Crystal, Space group, Case, Functional, Result, observed
Fe2LaP2, -, "film with its surfaces parallel to the (101) planes, approximately 7 Å thick, indexed in the ordered unit cell, with Bi on the outermost P sites", DFT-PBEsol, density of electronic states g(E) within roughly 0.2 eV on either side of the Fermi level 0.663 states/eV per atom; degree of spin polarisation around EF -34.71 %; largest local magnetic moment (spin contribution) 1.977 μB, -
Al2Pt3Zn3, No. 6, "v_{Zn}^{0} defect (next to 3 Al, 6 Pt and 4 Zn), 32-atom simulation cell, with respect to the elemental phases", DFT-r2SCAN, formation energy E_f 0.91 eV, -
CoCu2(11-20), No. 164, 3.7 Å thick, DFT-PBEsol, calculated band gap Eg 0.00 eV, -
AlAs(110), -, 22.3 Å thick, PBEsol+D3, calculated smallest direct gap 1.492 eV, bulk AlAs (F-43m): smallest direct gap 3.13 eV (Γ point)